## CaRu2GeP (I4mm)
DFT (LDA) results
heat of formation: -0.79 eV per atom

## C$_{2}$HfNb$_{2}$ (Immm)
MACE-MPA-0 (machine-learned potential) results
heat of formation: -0.68 eV per atom